At the r2SCAN+rVV10 shifted to the HSE06 gap level, thallium lead telluride (Tl$_4$PbTe$_3$) in I4/mcm shows a n$_{⊥c}$ (λ = 589 nm) of 5.83 and a c-axis refractive index at 589 nm of 6.08.
According to r2SCAN+rVV10 shifted to the HSE06 gap, RbNaIn2Br6 in R3 has a n$_{⊥c}$ (λ = 589 nm) of 2.40 and a c-axis refractive index at 589 nm of 2.19.
According to r2SCAN+U shifted to the HSE06 gap, CaCrP$_2$O$_7$ in P$\bar{1}$ has a n(589 nm) at 39° from c of 1.66, a refractive index n at 47° from [100] (λ = 589 nm) of 1.67 and an index of refraction at 589 nm along a principal axis tilted 13° from b of 1.69.
According to r2SCAN+rVV10 shifted to the HSE06 gap, C6H5Br3Se in C2/c has an index of refraction along b at a wavelength of 589 nm of 2.10, a refractive index at 589 nm nearly parallel to a* of 3.07 and a n(589 nm) at 3° from c of 3.29.